DFT results

DFT-r2SCAN gives La<sub>4</sub>CuSi<sub>3</sub> [Pmm2, no. 25] a net moment of 0.00 μB per atom.